DFT results

1. PbGe3Si8 (P3m1): HSE06 density of states within about 0.4 eV of the Fermi energy 0.068 states/eV per atom